Calculated properties

With r2SCAN meta-GGA, we obtain for Si: the Si(001) surface with 2 Cl and 2 H added, structure d052fe an energy from the start of -1.89 eV.